Formula	Symmetry	Method	Remark	Result
ordered AlP₀.₅As₀.₅	R3m, No. 160	GFN1-xTB (tight binding)	-	modulus of rigidity (Hill average) 33.57 GPa; Hill-averaged Young's modulus 86.61 GPa; second-order elastic constant C11 122.1 GPa; second-order elastic constant C12 47.34 GPa; second-order elastic constant C13 37.98 GPa; second-order elastic constant C33 127.5 GPa
Fe₂CTe	Pmc2₁, No. 26	PET-OMat-S (machine-learned potential)	-	modulus of rigidity (Hill average) 54.37 GPa; Hill-averaged Young's modulus 138.6 GPa; ν (Hill average) 0.275; longitudinal sound velocity vl (polycrystalline) 4.645 km/s; transverse elastic wave velocity in the polycrystal 2.590 km/s; ΘD (elastic) 366.3 K
Cs2NaLaCl6	P4/mmm	MACE-MPA-0 (machine-learned potential)	-	modulus of rigidity (Hill average) 8.77 GPa; Hill-averaged Young's modulus 22.31 GPa; second-order elastic constant C11 23.88 GPa; second-order elastic constant C12 12.47 GPa; second-order elastic constant C13 7.05 GPa; second-order elastic constant C33 49.97 GPa
Pt₆BiSb	I4mm, No. 107	PET-OMAD-S (machine-learned potential)	-	modulus of rigidity (Hill average) 42.62 GPa; Hill-averaged Young's modulus 117.9 GPa; second-order elastic constant C11 231.7 GPa; second-order elastic constant C12 177.5 GPa; second-order elastic constant C13 131.6 GPa; second-order elastic constant C33 192.3 GPa
BAl₃Sb₂As₂	Amm2, No. 38	PBE+D4	-	modulus of rigidity (Hill average) 40.03 GPa; Hill-averaged Young's modulus 100.8 GPa; ν (Hill average) 0.259; Vickers hardness (empirical model) 6.045 GPa; longitudinal sound velocity vl (polycrystalline) 5.327 km/s; transverse elastic wave velocity in the polycrystal 3.040 km/s
Bi2FeAlO6	R3	MACE-MPA-0 (machine-learned potential)	not the ground state	modulus of rigidity (Hill average) 48.40 GPa; Hill-averaged Young's modulus 125.8 GPa; second-order elastic constant C11 220.6 GPa; second-order elastic constant C12 106.4 GPa; second-order elastic constant C13 38.21 GPa; second-order elastic constant C33 164.9 GPa
CuAu-ordered In₀.₅Ga₀.₅P	-	DFT-PBEsol	-	modulus of rigidity (Hill average) 40.45 GPa; Hill-averaged Young's modulus 102.8 GPa; second-order elastic constant C11 135.7 GPa; second-order elastic constant C12 30.15 GPa; second-order elastic constant C13 56.43 GPa
Ge₃Se₂S₄	P1̄, No. 2	PET-OMAD-S+D3(BJ) (machine-learned potential)	-	modulus of rigidity (Hill average) 25.48 GPa; Hill-averaged Young's modulus 65.02 GPa; ν (Hill average) 0.276
Ga₂AlAs₃	I4̄m2, No. 119	PET-MAD-S 1.6+D3(BJ) (machine-learned potential)	-	modulus of rigidity (Hill average) 40.59 GPa; Hill-averaged Young's modulus 101.4 GPa; second-order elastic constant C11 129.5 GPa; second-order elastic constant C12 23.21 GPa; second-order elastic constant C13 49.25 GPa; second-order elastic constant C33 103.8 GPa
ordered Sn₀.₅Si₀.₅O₂	P2, No. 3	SevenNet-l3i5 (machine-learned potential)	-	modulus of rigidity (Hill average) 17.48 GPa; Hill-averaged Young's modulus 41.94 GPa; ν (Hill average) 0.200; longitudinal sound velocity vl (polycrystalline) 3.560 km/s; transverse elastic wave velocity in the polycrystal 2.180 km/s; ΘD (elastic) 285.2 K
CoAu₂Ag	Pmm2, No. 25	EAM (force field)	-	modulus of rigidity (Hill average) 37.43 GPa; Hill-averaged Young's modulus 104.2 GPa; ν (Hill average) 0.392; longitudinal sound velocity vl (polycrystalline) 3.742 km/s; transverse elastic wave velocity in the polycrystal 1.580 km/s; ΘD (elastic) 213.2 K
MgMnTi₄O₈	F4̄3m, No. 216	MACE-MPA-0 (machine-learned potential)	-	modulus of rigidity (Hill average) 32.97 GPa; Hill-averaged Young's modulus 92.45 GPa; second-order elastic constant C11 193.6 GPa; second-order elastic constant C12 139.2 GPa; second-order elastic constant C44 37.49 GPa; ν (Hill average) 0.402